[r2SCAN] NbICl [F-43m]: energy of formation = -1.0 eV per atom
[r2SCAN+rVV10] Al10Sr2Cs3Ge2 [I4/mmm, no. 139]: density = 3.09 g/cm³, cohesive energy = 3.27 eV/atom
[r2SCAN] LaPtGe2 [Immm]: net moment = 0.0 μB per atom
[r2SCAN] Al-doped 4H-SiC (10^20.2 cm⁻³) grown at 2200 °C with an anion share of 1: log10 of the holes per cm³ = 19.77, acceptor level = 0.160 eV, log10 of the solubility per cm³ = 20.65, supersaturation = -0.480 eV
[r2SCAN] Ru2BaGe2(001) surface [I4/mmm, no. 139]: work function = 1.5 eV
[optB86b-vdW] PtTe [R-3m, no. 166]: density = 11.57 g/cm³, energy above competing phases = 0 meV/atom, states at Fermi level = 0.51 per eV per atom
[PBEsol] HfO2: monoclinic HfO2 with 1 C, 1 N and 1 H added, and 1 O removed, structure 88c306: energy from the start = 0.04 eV
[LDA against the same mixture] Ba2Pd2In [C2/c], compare: mixture: energy in LDA above the mixture of its competing phases = -23 meV per atom
[r2SCAN] CuSrC(20-3) surface [C2/m, no. 12]: surface energy = 0.8 J/m²
[r2SCAN+rVV10] CuBiTe2 [P63mc, no. 186]: density = 7.53 g/cm³, energy above competing phases = 41 meV/atom, cohesive energy = 3.07 eV/atom
[r2SCAN+rVV10] WSeBr [P-1]: energy of formation = -0.5 eV per atom
[DD-r2SCANH with spin-orbit coupling] CuPO4 [C2/c, no. 15]: theoretical band gap = 2.6 eV
[r2SCAN] CuZrSi2 [P4/nmm, no. 129]: volume = 15 Å³ per atom
[r2SCAN] AcB2P2O2N5 [Pmn21, no. 31]: energy of formation = -1.6 eV per atom
[r2SCAN] Rh2ScTe4 [C2/m, no. 12]: volume = 25 Å³ per atom
[PBEsol] Si: the Si(001) surface with 1 B, 1 Cl and 2 H added, structure ddaa42: energy from the start = -3.85 eV